| formula | symmetry | case | method | remark | result |
|---|---|---|---|---|---|
| O vacancy with added N near the amorphous La2O3/amorphous SiO2 interface | - | distance from interface 1 into the amorphous La2O3: 1.8 Å | r2SCAN | one site in one model; a metastable level in HSE06; the passivant doesn't stay bonded at the defect; includes a wider rearrangement of the stack; an unsure charge correction; its depth differs with its charge; the same calculation in HSE06 missed its lab check | Fermi level above the amorphous La2O3 VBM at which charge states +4 and +3 have equal formation energy 1.65 eV |
| TaCl5 adsorbed on bare Cu(100) | - | coverage 0.99 per nm², intact | vdW-DF2 | - | closest bonding distance of adsorbate Cl to surface Cu 2.63 Å |
| hexagonal lanthana | No. 164 | Sr incorporated on the La sublattice adjacent to Si incorporated on the La sublattice (Sr_La–Si_La), charge +1, spin 1/2, about C1 symmetry, nucleus: La with 7 O at 2.34 to 2.77 Å, 2.77 Å from the atom with the most spin | DD-PBE0 on HSE06 geometries | a lower, rearranged state exists; the isotropic part lacks core polarization | isotropic HFCC for lanthanum-139 -12.9 MHz; b(¹³⁹La) (A∥ = a_iso + 2b) -0.93 MHz |
| Sr-Ge codoped zincblende GaN with 25% and 25% of the cations replaced, respectively | - | unstressed, disorder represented by a single Ga24Sr12Ge12N48 quasirandom cell | r2SCAN | not checked against measurements | E − Ewz 95.5 meV per formula unit |
| the reaction H2* → 2 H* on Rh(111) precovered with 4.0 CHC per nm² | - | 1.01 nm² cell | harmonic transition-state theory on optB88-vdW//rev-vdW-DF2 | the same calculation in rev-vdW-DF2 missed its lab check on clean surfaces' barriers; the surface itself rearranges | log10 of the backward rate constant in site⁻¹ s⁻¹ at 300 °C and unit coverages 6.3; log10(reaction probability per collision from the gas) at 300 °C, site blocking by the layer ignored -0.2 |
| pristine (-111) facet of m-HfO2 | - | N atom (bonded to 3 F, and to Hf of the surface) of intact adsorbed NF3, θ = 0.76 nm⁻² | r2SCAN ΔSCF on r2SCAN+rVV10 geometries | its lab check passed, but had no case like this; at best metastable, as a reacted form is lower; less sure, as electrons probably drifted into a level that the hole pulls down | N 1s binding energy (referenced to the vacuum level of the adsorbate-free surface, calibrated to one measured line) 412.75 eV |
| step in which adsorbed Al(C2H5)3F and adsorbed RuF4 react to give adsorbed Al(C2H5)2F and adsorbed Ru(C2H5)F4 on Al/Ru-terminated RuAl(110) | - | - | r2SCAN+rVV10//rev-vdW-DF2 | this method puts whole depositions too far uphill; a bond is so stretched that an adsorbate may be little more than its pieces; the energy of spin polarization is rev-vdW-DF2's; the slab's lower magnetic state isn't used | energy change of the surface reaction, each species adsorbed on its own -0.21 eV |
| clean (10-10)-oriented GaN surface | - | W atom (bonded to 6 C, and to Ga of the surface) of intact adsorbed W(CO)6, θ = 1.01 nm⁻² | r2SCAN ΔSCF on r2SCAN+rVV10 geometries | its lab check passed, but had no case like this; its calibration, in a metal, may not carry over; at best metastable, as a reacted form is lower; less sure for a transition metal in a compound | W 4f7/2 binding energy (referenced to the vacuum level of the adsorbate-free surface, calibrated to one measured line) 37.22 eV |
| BAs | F-43m | in biaxial tension in (111), equal strains in the plane, free along its normal | r2SCAN | - | volume strain εV at 0.8% in-plane biaxial strain 1.4 %; volume strain εV at 2% in-plane biaxial strain 3.6 %; volume strain εV at 4% in-plane biaxial strain 7.4 %; volume strain εV at 6% in-plane biaxial strain 11.2 %; volume strain εV at 8% in-plane biaxial strain 15.0 %; volume strain εV at 10% in-plane biaxial strain 19.0 % |
| β-Si3N4(0001) surface with 6.0 NH2/nm² and 6.0 NH/nm² | - | reaction N-H* + N-Zr(NMe2)3* → (N)2Zr(NMe2)2* + HNMe2 (later ligand exchange; following N-H* + Zr(NMe2)4 → N-Zr(NMe2)3* + HNMe2; the grafted Zr is bonded to one NH and one NH2 of the surface), calculated in a cell of 1.50 square nanometers | HSE06-D3(BJ)//r2SCAN+rVV10 | r2SCAN+rVV10 missed its lab check on barriers; may be largely strain | barrier height ΔE‡ 0.70 eV; reverse activation energy relative to the adsorbed products 0.69 eV; overall activation energy (maximum energy increase from any state to any later state, including desorption) 0.70 eV |
| hydrogen-terminated 4H-SiC(000-1) surface | - | reaction CH4(g) + H* → CH3* + H2(g) (exchange with a surface group; the two bonds swap partners) at a surface C atom, calculated in a cell of 0.98 square nanometers | r2SCAN+rVV10 | not checked against measurements | initial-state adsorption energy ΔE_ads (negative if energetically favourable) -0.11 eV; E_rxn (non-interacting reactants to non-interacting products) 0.81 eV; net energy change for adsorption plus surface reaction, starting from separated reactants and excluding product desorption 0.77 eV; energy required to desorb the gaseous product 0.04 eV |
| H interstitial near the Al2SiO5/GaN(0001) interface | - | 0.3 Å into GaN from interface 2, N face (000-1) of GaN against Al2SiO5, bonded to 1 N at charge +1 and to 1 Si at charge -1 | HSE06 | one site in one model | net spin magnetic moment in charge state +1 0.00 μB; d(H–N), shortest bond of the H atom, q = +1 1.013 Å; IAO charge of the H atom, charge state +1 0.28 e |
| interstitial H near the HfO2/Ge(001) interface | - | 1.2 Å into the Ge from interface 2, the lower (001) face of Ge against HfO2, bonded to 1 O at charge +1, bonded to 1 O at charge -1, Fermi level at the VBM of Ge, against H2 molecules | HISS | one site in one model; includes a wider rearrangement of the stack; not checked against measurements | formation energy of the defect with charge q = 0 0.76 eV |
| ZB indium phosphide | - | Mn incorporated on the In sublattice (Mn_In), total magnetization (μB): 4 for q = 0, 5 for q = -1 | HISS | such values missed their lab check | energy of the effective phonon mode at charge 0, 1D configuration coordinate for the 0/-1 transition 13 meV; ΔE_rel at q = -1, initial geometry q = 0 0.08 eV; dimensionless Huang–Rhys coupling constant S for the defect relaxing in charge state -1 from its charge 0 geometry 3.8; energy of the effective phonon mode at charge -1, 1D configuration coordinate for the 0/-1 transition 17 meV; full width at half maximum of the emission band at 0 K for electron capture at charge 0 0.11 eV |
| bare GaAs (001) slab with a c(4×4)β surface reconstruction | - | reaction GeH4(g) → GeH3* + H* (dissociative adsorption) at the two atoms of one dimer (bare As and bare As), for the centre dimer of a block in a cell of 1.28 nm² | rev-vdW-DF2//r2SCAN+rVV10 | r2SCAN+rVV10 missed its lab check on barriers; other bonds change too | Ea,rev 0.77 eV |
| activated complex of the insertion MoBr4(g) + SiF2(g) → Mo(SiBrF2)Br3(g) | - | on the triplet potential energy surface, elementary step 2 of 2 | ωB97X-D3(BJ) | - | molybdenum–bromine distance for the bond that the reaction cleaves 2.57 Å; Mayer bond order (MBO) of the Mo–Br bond cleaved during the reaction 0.68; Mo–Si separation for the bond created by the reaction 2.41 Å; Mayer bond index of the Mo-Si bond that the reaction creates 0.94; Si–Br separation for the bond created by the reaction 2.37 Å; Mayer bond index of the Si-Br bond that the reaction creates 0.73 |